Simulation summary

[revPBE] BaCuTeF in P4/nmm: formation enthalpy = -1.88 eV/atom
[HSE06+D3] Cr5B3 in I4/mcm: a-axis lattice constant = 5.393 Å, unit-cell edge length c = 9.895 Å [experimental value: a = 5.46 Å (Cr5B3 type)]